ordered Sn0.125Si0.875 (No. 156), +1.2% uniaxial strain along [0001] by MACE-MPA-0 (machine-learned potential) -> ΔE vs. the undeformed cell 1.502 meV per atom, uniaxial tensile stress (negative in compression) 1.794 GPa